Calculations on rhombohedral AuNbCGe (R3m) with RPBE yield a density of states within about 0.2 eV of the Fermi level of 0.423 states/eV per atom and a mean Fermi velocity of 5.151 10⁵ m/s.
With DFT (r2SCAN), we obtain for orthorhombic LaTiNSe2 (I212121) (remark: doubtful) a density of states within about 0.2 eV of the Fermi level of 0.176 states/eV per atom.
Calculations on orthorhombic ordered Sn0.5Ge0.25Si0.25 (Pmm2) (uniaxially strained by -0.75% along [100]) with DFT-PBE (remark: doubtful) yield a density of states within about 0.2 eV of the Fermi level of 0.074 states/eV per atom.
With DFT (LDA), we obtain for a sheet of SnSSe (on the lattice of WSSe) a density of states within about 0.2 eV of the Fermi level of 0.546 states/eV per atom.
Calculations on an isolated sheet of ordered CuSe0.5Te0.5 with DFT-PBEsol yield a density of states within about 0.2 eV of the Fermi level of 0.499 states/eV per atom.
Calculations on CSi5 (I-4m2) with DFT (r2SCAN) yield a density of states within about 0.2 eV of the Fermi level of 0.039 states/eV per atom.
Calculations on Ag5PBr2 (R-3m) with DFT-PBEsol yield a density of states within about 0.2 eV of the Fermi level of 0.179 states/eV per atom.
Calculations on hexagonal BiTaSe4 (P-6m2) ((0001) in-plane biaxial strain of +0.75%) with PBE+D3(BJ) yield a density of states within about 0.2 eV of the Fermi level of 0.749 states/eV per atom, an energy relative to the unstrained cell of 0.985 meV/atom and a mean in-plane stress, positive in tension of 0.916 GPa.
With DFT-PBEsol, we obtain for orthorhombic MoIrCoNi (Pmmm) ([100], [001] shear strain component = +1.5%) a density of states within about 0.2 eV of the Fermi level of 1.094 states/eV per atom, a mean Fermi velocity of 2.417 10⁵ m/s, an energy relative to the unstrained cell of 1.306 meV/atom and a shear stress of 2.175 GPa.
With optB88-vdW, we obtain for TiPd austenite a density of states within about 0.2 eV of the Fermi level of 1.610 states/eV per atom and a mean Fermi velocity of 3.457 10⁵ m/s.
With DFT (r2SCAN), we obtain for AuAgPb3 (C2) (-4.5% uniaxial strain along [001]) a density of states within about 0.2 eV of the Fermi level of 0.395 states/eV per atom and a uniaxial stress, positive in tension of 0.288 GPa.
Calculations on Ta2VTiSi4 (Pmm2) (+6.75% shear strain between [010] and [001]) with DFT (LDA) yield a density of states within about 0.2 eV of the Fermi level of 0.475 states/eV per atom, an energy relative to the unstrained cell of 27.51 meV/atom and a shear stress of 8.924 GPa.
In the lab, HoP (Fm-3m) shows an ordered moment of 8.8 μB (NaCl type, for Ho, low temperature, neutron diffraction). Calculations on rock-salt holmium phosphide with DFT-PBEsol (remark: not the ground state) yield a density of states within about 0.2 eV of the Fermi level of 8.278 states/eV per atom, a mean Fermi velocity of 0.297 10⁵ m/s, a spin polarisation near the Fermi level of -97.28 % and a largest spin moment on one atom of 3.721 μB.
Calculations on trigonal CoAgCu (P3m1) with PW91 (remark: not the ground state) yield a density of states within about 0.2 eV of the Fermi level of 0.858 states/eV per atom, a mean Fermi velocity of 3.712 10⁵ m/s, a spin polarisation near the Fermi level of -63.04 % and a largest spin moment on one atom of 1.595 μB.
With rSCAN, we obtain for an isolated sheet of NbSnSe4 a density of states within about 0.2 eV of the Fermi level of 0.459 states/eV per atom.
Calculations on Sr2ZrRuO6 (I4/m) (+3.6% biaxial strain in the (001) plane, other dimensions held) with DFT (r2SCAN) yield a density of states within about 0.2 eV of the Fermi level of 0.271 states/eV per atom, a spin polarisation near the Fermi level of -100 %, a largest spin moment on one atom of 1.475 μB, an energy relative to the unstrained cell of 36.58 meV/atom and a mean in-plane stress, positive in tension of 11.60 GPa.
Calculations on tetragonal Al2MnCu (P4/mmm) with DFT (r2SCAN) yield a density of states within about 0.2 eV of the Fermi level of 0.382 states/eV per atom, a mean Fermi velocity of 5.399 10⁵ m/s, a spin polarisation near the Fermi level of -16.57 % and a largest spin moment on one atom of 2.919 μB.
Calculations on orthorhombic AlIn3Sb2Bi2 (Fmm2) (uniaxially strained by -1% along [010]) with DFT-PBEsol yield a density of states within about 0.2 eV of the Fermi level of 0.294 states/eV per atom.
With WC, we obtain for Ni3In2S2 (R-3m) a density of states within about 0.2 eV of the Fermi level of 0.462 states/eV per atom.
Calculations on monoclinic AlPb (C2/m) with DFT-PBEsol yield a density of states within about 0.2 eV of the Fermi level of 0.439 states/eV per atom and a mean Fermi velocity of 11.17 10⁵ m/s.
With revPBE, we obtain for cubic cobalt monosilicide (F-43m) a density of states within about 0.2 eV of the Fermi level of 0.525 states/eV per atom and an energy relative to the P213 structure of 948.2 meV/atom.
When Mn3AlC (Pm-3m) is measured, the ordered moment is 1.25 μB (perovskite type, for Mn). With DFT (LDA), we obtain for cubic Mn3AlC (Pm-3m) a density of states within about 0.2 eV of the Fermi level of 0.770 states/eV per atom, a spin polarisation near the Fermi level of -42.33 % and a largest spin moment on one atom of 1.425 μB.
Calculations on cubic RuNi2Ga (Fm-3m) (pressurized to 4 GPa) with DFT-PBE yield a density of states within about 0.2 eV of the Fermi level of 1.411 states/eV per atom, a mean Fermi velocity of 1.602 10⁵ m/s, a spin polarisation near the Fermi level of -45.36 % and a largest spin moment on one atom of 0.619 μB.
Calculations on V2GeO (Cmmm) (at 8 GPa) with DFT (LDA) yield a density of states within about 0.2 eV of the Fermi level of 0.627 states/eV per atom.